Simulation summary

At the vdW-DF3-opt1 level, TlSe-type In0.5Ga0.5Te [I4/mcm] (+2% equibiaxial strain in (110)) shows a volume of 30 A^3/atom.
At the r²SCAN+D3(BJ) level, AlCW2 [P6_3/mmc] (-1.5% equibiaxial strain in (10-10)) shows a volume of 13 A^3/atom.
According to DFT-HSE06, LiCaCO3F [P-6m2] has a volume of 13 A^3/atom.
At the PET-OMat-S (machine-learned potential) level, CN2SiTa4 [Pmm2] shows a volume of 13 A^3/atom.
According to DFT-r2SCAN, Sb6O8S [R-3] has a volume of 17 A^3/atom.
At the PET-OMAD-S (machine-learned potential) level, Zn2SSe [P3m1] shows a volume of 21 A^3/atom.
At the r²SCAN+D3(BJ) level, F [R-3m] (at 3 GPa) (remark: doubtful) shows a volume of 12 A^3/atom.
According to TM, FeHfIrTl [F-43m] has a volume of 16 A^3/atom.